crystal  symmetry  case  theory  result
triclinic CuWO4  -  -  GGA-PBE  net magnetic moment μ 0.17 μB/atom
PdAuSn8  C222  at 8 GPa  GGA-PBEsol  volume 22.3 Å^3/atom